Computed values

RbGeBr3 in R3m | r2SCAN meta-GGA | clamped-ion permittivity ε_∞ computed with the r2SCAN functional: 5.54
LuSeO3F in P21/m | r2SCAN meta-GGA (remark: without LO-TO splitting) | highest-frequency Γ mode without LO–TO splitting: 870 cm⁻¹
Si5B2O13 in P1 | r²SCAN+rVV10 | E_f: -2.9 eV/atom
Cu2Ti4C2N in P-3m1 | r2SCAN meta-GGA | magnetic moment: 0.0 μB/atom